Computed values

Formula, Space group, Functional, Bulk modulus [GPa]
Sn3Se2S4, #2, PET-OMat-S+D3(BJ) (machine-learned potential), 37